First-principles data

Task: estimate the r2SCAN+rVV10 on rev-vdW-DF2 geometries result for an ordered monolayer of the phosphonic acid C6H7O3P (R-PO(OH)2 → RPO3* + H2, R = phenyl) on bare Ag(111) surface (molecular coverage 4.63 nm⁻², 2 per periodic cell) (remark: not checked against measurements).
Answer: reaction energy per molecule (from the uncoated surface and the gas, negative if favourable) -0.34 eV and work function of the uncoated surface 4.53 eV

Q: What does rev-vdW-DF2//r2SCAN+rVV10 give for the removal of one surface atom as GeF2(g) on F-exchanged Ge(111):H (one H per top Ge atom) with 4.8 H per nm² converted to F (cell area 1.25 nm²) (remark: not checked against measurements; an upper bound)?
A: The removal energy (at the easiest site found, with any ligands taken from the surface) is 2.25 eV.

Task: estimate the ωB97X-D3(BJ) result for gaseous PtH(SH)Cl2(CO)2.
Answer: dipole moment 3.52 D

Task: estimate the TASK result for N_O near the a-Al2O3/a-InGaZnO4 interface (z = 6.6 Å into amorphous InGaZnO4, with z = 0 at interface 2) (remark: one site in one model; a metastable level in HSE06; includes a wider rearrangement of the stack; an unsure charge correction; the same calculation in HSE06 missed its lab check).
Answer: transition level above valence band of amorphous InGaZnO4 (+5/+4) 1.26 eV and transition level above valence band of amorphous InGaZnO4 (+4/+3) 1.43 eV

Task: estimate the GGA-PBEsol result for Hf segregated to the coincidence interface between Mo(001) and TiN(001) (one impurity atom per 0.79 nm², near-coincidence match of 8:9 surface cells, in-plane rotation 45°, misfit accommodated by straining TiN -0.7% and -0.7%) (remark: the same calculation in r2SCAN missed its lab check; an idealized interface, with no sites tried inside the TiN).
Answer: Rice-Wang change in the work of separation per solute atom (negative if embrittling) (solute on the Mo fracture surface) 0.27 eV

Task: estimate the r²SCAN result for Al on Mg's site next to N on O's site in MgO (space group Fm-3m) (in its lowest form at each charge) (remark: the pair may not be bound; the supercell may bias an open shell's anisotropy; not checked against measurements).
Answer: lowest principal value of the elastic dipole (positive if it expands the crystal) (charge +2, Fermi level at the valence band top) 1.8 eV, middle principal value of the elastic dipole (positive if it expands the crystal) (charge +2, Fermi level at the valence band top) 3.1 eV and highest principal value of the elastic dipole (positive if it expands the crystal) (charge +2, Fermi level at the valence band top) 3.1 eV

Q: What does GGA-PBEsol give for a single Pt adatom at an A step (with a square microfacet) of Os(0001) (remark: the same calculation in r2SCAN+rVV10 missed its lab check on metal adatoms)?
A: The adsorption energy at the step's foot, from the free atom (negative if bound) is -7.342 eV.

Task: estimate the HSE result for V_N near the SiO2/Al0.25Ga0.75N interface on the polar faces of Al0.25Ga0.75N (5.8-Å depth in Al0.25Ga0.75N relative to interface 2, (000-1) (N-polar) Al0.25Ga0.75N face adjoining SiO2, bonded to 2 Al plus 2 Ga atoms) (remark: one site in one model).
Answer: net spin moment (charge state 0) 1 μB, shortest distance across the vacancy, Al-Ga (charge state 0) 2.97 Å and largest Hirshfeld spin of one atom, on Ga (charge state 0) 0.21 μB

Task: estimate the rev-vdW-DF2//r2SCAN+rVV10 result for the removal of one surface atom as CF4(g) on F/4H-SiC(11-20) at 14.9 F per nm², starting from the bare surface (cell area 1.07 nm²) (remark: not checked against measurements; a rebuilt layer, which a real surface needn't reach; an upper bound).
Answer: removal energy (at the easiest site found, with any ligands taken from the surface) 6.27 eV

Task: estimate the PBE0-D3(BJ) on r2SCAN+rVV10 geometries result for one He atom in glassy WO3 (remark: not checked against measurements; a learned potential made the glass; its cells are open ones, with large voids; in some cells the top is approximate, as no saddle converged, or counted from a lower form of the glass, or the barrier is only a lower bound for its path, or a lower path may be missing).
Answer: barrier to diffusion (highest point of the easiest path through the glass, relative to the lowest site, median over 3 cells) 0.02 eV

Task: estimate the HSE result for Cu_Zn in cubic zinc telluride (ZnTe) (space group F-43m) (most stable geometry for each charge state) (remark: not checked against measurements).
Answer: change in formation energy at a hydrostatic volume change of -1.5% (charge -1, Fermi level at the valence band top) -37 meV, change in formation energy at a hydrostatic volume change of +1.5% (charge -1, Fermi level at the valence band top) 34 meV, change in formation energy at -2% biaxial strain in the (001) plane in the most favourable orientation (charge -1, Fermi level at the valence band top) -107 meV, change in formation energy at +2% biaxial strain in the (001) plane in the most favourable orientation (charge -1, Fermi level at the valence band top) -57 meV, change in formation energy at -1% strain under uniaxial stress along [110] in the most favourable orientation (charge -1, Fermi level at the valence band top) -59 meV and change in formation energy at +1% strain under uniaxial stress along [110] in the most favourable orientation (charge -1, Fermi level at the valence band top) -14 meV

Q: What does rev-vdW-DF2 give for Al(N(CH3)2)2(Me-amd) adsorbed on Al-terminated NiAl(100) (Me-amd: N,N'-dimethylacetamidinate) (remark: this method missed its lab check on binding energies)?
A: The harmonic free energy of adsorption at 10 Pa (200 °C) is -2.15 eV, the harmonic free energy of adsorption at 10 Pa (300 °C) is -1.76 eV and the harmonic free energy of adsorption at 10 Pa (400 °C) is -1.38 eV.

Task: estimate the ωB97M-V//ωB97X-D3(BJ) result for the vapor-phase ligand metathesis of SiHCl3 with In(CH3)3 giving SiHCl2CH3 and In(CH3)2Cl.
Answer: Eckart tunneling factor at the highest transition state (100 °C) 1, Eckart tunneling factor at the highest transition state (200 °C) 1, Eckart tunneling factor at the highest transition state (300 °C) 1 and Eckart tunneling factor at the highest transition state (400 °C) 1

Task: estimate the DD-r2SCAN result for Ti_Ga in CuAu-I ordered InGaAs2 (space group P-4m2) (total magnetic moment 0 μB for q = +1 and 1 μB for q = 0) (remark: such values missed their lab check).
Answer: emission width at 0 K (electron capture at charge +1) 0.13 eV and emission width at 0 K (hole capture at charge 0) 0.13 eV

Q: What does RPBE ΔSCF on r2SCAN+rVV10 geometries give for a Mo atom (bonded to O and 4 Cl, and to O of the surface) of intact adsorbed MoOCl4 on p(2×1)-O/Mo(110) (0.5 ML, threefold hollow) (adsorption density 0.89 nm⁻²) (remark: not checked against measurements; partly dissociated, with a bond stretched by over 18%; at best metastable, as a reacted form is lower; about the mean of a spin-split line; less sure for a transition metal in a compound)?
A: The core-level Mo 3d5/2 binding-energy shift (relative to Mo bonded to O and 4 Cl in gaseous MoOCl4, after adding the adsorbate-free surface's work function) is -5.86 eV.

Task: estimate the RPBE//rev-vdW-DF2 result for scission of surface-bound CH2CCH into surface-bound CH2C and CH on the Al/Ru termination of RuAl(110) (remark: not checked against measurements).
Answer: reaction energy (each species adsorbed separately) -0.40 eV

Task: estimate the r²SCAN result for ZnO in the zinc blende structure with Se on 8.33% of anion sites (Zn48O44Se4 supercell, cell shape and volume relaxed to zero stress) (remark: not checked against measurements).
Answer: energy relative to the wurtzite phase 21.1 meV per formula unit

Task: estimate the DD-RSH-CAM result for S_P in cubic gallium aluminum phosphide Ga3AlP4 (space group P-43m) (chemically ordered alloy) (remark: a further charge may be stable; this method missed its lab check).
Answer: highest stable charge 1 e and lowest stable charge 0.00 e

Task: estimate the LAK on r2SCAN geometries result for a Zn atom (bonded to 4 O; to 5 O without the defect; 2.74 Å from the defect) at an O vacancy holding one H (charge +1; as H on metal; the missing O was bonded to 2 Ga and 2 Zn; nearest metals Ga at 1.8 Å, Ga at 1.9 Å, Zn at 2.5 Å, Zn at 2.7 Å and Zn at 3.3 Å) in amorphous In-Ga-Zn-O (In:Ga:Zn = 1:1:4) (remark: such values missed their lab check; a learned potential made the glass; includes a lasting rearrangement of the glass).
Answer: quadrupole coupling C_Q of ⁶⁷Zn 21.3 MHz

Q: What does GGA-PBEsol give for interstitial Pd in HfSiO4 (space group I41/amd) (in the lowest form on its migration path) (remark: not checked against measurements)?
A: The lowest principal value of the elastic dipole (positive if it expands the crystal) (charge 0) is 12.4 eV, the middle principal value of the elastic dipole (positive if it expands the crystal) (charge 0) is 12.8 eV and the highest principal value of the elastic dipole (positive if it expands the crystal) (charge 0) is 16.7 eV.

Task: estimate the HSE06-D3//r2SCAN+rVV10 result for Mo(CO)6* on bixbyite In2O3(111) fluorinated with 3.4 bridging F per nm² (0.56 intact molecules per nm²) (remark: not checked against measurements).
Answer: adsorption energy (negative if bound) -0.79 eV

Q: What does r²SCAN give for an O atom (bonded to 4 Zn; 2.95 Å from the defect) at interstitial H (charge +1; as a hydroxyl; nearest metals Zn at 2.3 Å, Zn at 2.5 Å, Zn at 2.5 Å, Zn at 2.6 Å and Zn at 2.7 Å) in amorphous Ga-Zn oxide (Ga:Zn = 1:5) (remark: such values missed their lab check; a learned potential made the glass)?
A: The quadrupole coupling C_Q of ¹⁷O is -2.67 MHz and the field-gradient asymmetry η is 0.48.

Task: estimate the r2SCAN + harmonic transition-state theory result for V_O near the HfO2/Si(001) interface (1.0 Å into the amorphous HfO2 from interface 2, the lower (001) face of Si against HfO2, total charge +1, reaction: H in the O vacancy → the vacancy + H on a nearby anion) (remark: one path at one site in one model; only H's modes are counted; no tunnelling; not checked against measurements).
Answer: kinetic isotope effect on the forward rate, hydrogen over deuterium (at 125 °C) 1.9, kinetic isotope effect on the forward rate, hydrogen over deuterium (at 400 °C) 1.6, kinetic isotope effect on the reverse rate, hydrogen over deuterium (at 125 °C) 4.4 and kinetic isotope effect on the reverse rate, hydrogen over deuterium (at 400 °C) 2.6

Q: What does PBEsol on HSE06 geometries give for Mo on Ga's site in beta-Ga2O3 (space group C2/m) (charge 0, spin 3/2, on the Ga site with 6 O at a mean 2.00 Å, about Cs symmetry, nucleus: Ga with 4 O at 1.82 to 1.86 Å, 3.4 Å from the atom with the most spin, mean of 2 alike) (remark: the isotropic part lacks core polarization)?
A: The isotropic ⁶⁹Ga hyperfine coupling a is 29.3 MHz and the axial ⁶⁹Ga hyperfine coupling b (A∥ = a + 2b) is 0.94 MHz.